formula  symmetry  system  theory  remark  result
a-InGaZnO$_{4}$ at a low density of 4.75 g/cm³  -  O atom (neighbours Ga at 1.82 Å (which has 3 O), Ga at 1.84 Å (4 O), In at 2.27 Å (5 O); 3.22 Å from the defect) at an O vacancy (charge +1; the missing O was bonded to 1 In, 2 Ga and 1 Zn; nearest metals Ga at 1.9 Å, Ga at 2.1 Å, In at 2.3 Å, Zn at 2.5 Å and Ga at 2.9 Å)  HSE06 on r2SCAN geometries  not checked against measurements; a learned potential made the glass; this form is never the stable one in HSE06  isotropic ¹⁷O hyperfine coupling -66.5 MHz; principal ¹⁷O hyperfine value (smallest in size) -54.1 MHz; principal ¹⁷O hyperfine value (middle in size) -55.5 MHz; principal ¹⁷O hyperfine value (largest in size) -89.9 MHz
α-quartz SiO$_{2}$  P3$_{2}$21  silicon-site osmium, lowest-energy configuration for each charge state  DD-r2SCAN  the supercell may bias an open shell's anisotropy; not checked against measurements  lowest principal value of the elastic dipole (positive if it expands the crystal) (charge -1, Fermi level at the valence band top) -6.9 eV; middle principal value of the elastic dipole (positive if it expands the crystal) (charge -1, Fermi level at the valence band top) 7.7 eV; highest principal value of the elastic dipole (positive if it expands the crystal) (charge -1, Fermi level at the valence band top) 11.8 eV